Simulation summary

With r2SCAN on HSE06 geometries, we obtain for Ga-site Os in IGZO (InGaZnO$_{4}$) (space group P2/m, No. 10) (Ga and Zn ordered in rows, charge 0, spin 3/2, about Cs symmetry, nucleus: Ga with 5 O at 1.84 to 2.24 Å, 3.44 Å from the atom with the most spin, mean of 2 alike) (remark: the isotropic part lacks core polarization; in a test radical the isotropic part was over 25% off the all-electron value) an isotropic hf interaction constant a of ⁶⁹Ga of 62.0 MHz and an axial hyperfine coupling constant b of ⁶⁹Ga (with A∥ = a + 2b) of 2.34 MHz.

With HSE06, we obtain for Ti-site Re in rutile titanium dioxide (space group P4$_{2}$/mnm, No. 136) (charge 0, spin 3/2, about D2h symmetry, nucleus: O with 2 Ti at 1.95 Å and 1 Re at 2.00 Å, 2.0 Å from the atom with the most spin, mean of 2 alike) a PAW-sphere p spin population of the atom of 0.015 electrons.

Calculations on the Ta_Ru-O_i pair in ruthenium (Ru) (space group P6$_{3}$/mmc, No. 194) (separated by 3.13 Å, 2 host atoms adjacent to both, 4 Ru around O, 96-site supercell) with r2SCAN yield a V$_{rel}$(pair) − ΣV_rel(isolated defects) of -0.1 Å^3, a maximum host-atom displacement of 0.38 Å, a partial charge on tantalum from Bader analysis of 1.34 e, a closest Ta-Ru contact of 2.64 Å, a displacement of Ta from the ideal lattice site of 0.03 Å and a partial charge on oxygen from Bader analysis of -0.96 e.

Calculations on the Si-vacancy pair (Si$_{\mathrm{Al}}$–V$_{\mathrm{N}}$) in wurtzite aluminum nitride (charge -1, Cs symmetry, local vibrational mode: the 2nd highest of 2, in a phonon gap) with PBEsol at r2SCAN's lattice (remark: its lab check passed, but had no case like this) yield a ν$_{harm}$ of 590 cm⁻¹.